Computed values

Within r²SCAN, rhombohedral Dy2FeCo3 [R-3m] is found to have a shear modulus of 36 GPa and a Young's modulus of 98 GPa.